Calculated properties

Pd5Ni (space group P4/mmm) by DFT (LDA) → electronic DOS in a window of about ±0.2 eV centered on the Fermi energy 1.923 states/eV per atom, near-EF spin polarization -29.25 %, maximum spin magnetic moment on a single atom 0.835 Bohr magnetons
SnCu (space group Cmcm) by DFT (LDA) → electronic DOS in a window of about ±0.2 eV centered on the Fermi energy 0.319 states/eV per atom, average Fermi velocity 11.24 10⁵ m/s, structural energy difference relative to the P63/mmc form 78.62 meV/atom
LaRhAl4Si2 (space group P4/mmm) by SG4 → electronic DOS in a window of about ±0.2 eV centered on the Fermi energy 0.317 states/eV per atom
Ti4C3O (space group Cmmm) by optPBE-vdW → electronic DOS in a window of about ±0.2 eV centered on the Fermi energy 0.343 states/eV per atom
Au4Cu (space group I4/mmm) by HSE12 → electronic DOS in a window of about ±0.2 eV centered on the Fermi energy 0.200 states/eV per atom
ZrCuAl5 (space group P4/mmm) by rVV10 → electronic DOS in a window of about ±0.2 eV centered on the Fermi energy 0.440 states/eV per atom
Ag₂CuAl (space group P2/m) by hybrid DFT (HSE06) → electronic DOS in a window of about ±0.2 eV centered on the Fermi energy 0.248 states/eV per atom, average Fermi velocity 10.29 10⁵ m/s
Mo2RhCo (space group Pmmm), +3.6% uniaxial strain along [001], other dimensions held by BLYP → electronic DOS in a window of about ±0.2 eV centered on the Fermi energy 0.717 states/eV per atom, average Fermi velocity 4.173 10⁵ m/s
Ba₂Fe₂Rh₂BiAs₃ (space group C2) by MS-B86bl → electronic DOS in a window of about ±0.2 eV centered on the Fermi energy 0.513 states/eV per atom
Si₄CGe₃ (space group P-4m2) by DFT (PBEsol) → electronic DOS in a window of about ±0.2 eV centered on the Fermi energy 0.086 states/eV per atom
TaSb2 (space group I4/mmm) by DFT (PBEsol) → electronic DOS in a window of about ±0.2 eV centered on the Fermi energy 0.514 states/eV per atom, isotropically averaged Drude plasma energy 6.713 eV, Drude ħω_p (ab-plane component) 6.851 eV, Drude plasma frequency for light polarized along c 6.430 eV, (ρλ)_avg over directions 9.795 10⁻¹⁶ Ω m², ρλ figure of merit for basal-plane transport 9.288 10⁻¹⁶ Ω m²
CoZn5 (space group R32) by DFT (LDA) → electronic DOS in a window of about ±0.2 eV centered on the Fermi energy 0.436 states/eV per atom
CoPdSi₂ (space group Pmc2₁) by optB86b-vdW → electronic DOS in a window of about ±0.2 eV centered on the Fermi energy 0.288 states/eV per atom
Y₂PBi (space group P4/nmm) by rMS-RPBEl → electronic DOS in a window of about ±0.2 eV centered on the Fermi energy 0.194 states/eV per atom
WNbMo₃ (space group R3m) by DFT (PBEsol) → electronic DOS in a window of about ±0.2 eV centered on the Fermi energy 0.441 states/eV per atom, GH 122.6 GPa, VRH-averaged elastic modulus E 319.4 GPa, elastic constant C11 425.1 GPa, elastic constant C12 184.2 GPa, elastic constant C13 201.1 GPa
Zr₂PdSb₃ (space group P-4m2) by r2SCAN-L → electronic DOS in a window of about ±0.2 eV centered on the Fermi energy 0.488 states/eV per atom